Crystal  Symmetry  Method  Remark  Mixing energy relative to Y3AlC and La3AlC in the Pm-3m structure [meV atom⁻¹]
La3Y3Al2C2  Fmmm  DFT-PBEsol  doubtful: the cell and its end members may not have kept one structure  36.53
La5YAl2C2  I4/mmm  DFT-r2SCAN  doubtful: the cell and its end members may not have kept one structure  17.42